Simulation summary

At the r²SCAN level, KNa2Cu3P2 in R-3m shows a unit-cell edge length a of 5.266 angstrom and a c lattice constant of 19.44 angstrom.